Calculated properties

Formula & Space group & System & Theory & Theoretical VBM–CBM gap [eV] \\
\hline
orthorhombic bismuth oxysulphide & #58 & - & r²SCANh & 1.70 \\
Pd4Te3SeI8 & Cm & - & rev-vdW-DF2 & 0.00 \\
LiAgIn2Se4 & I-4 & -1% biaxial strain in the (100) plane & DFT-PBEsol & 0.77 \\
triclinic C$_6$H$_{12}$Te$_2$ & #2 & - & r²SCAN+D3(BJ)+SOC & 0.95 \\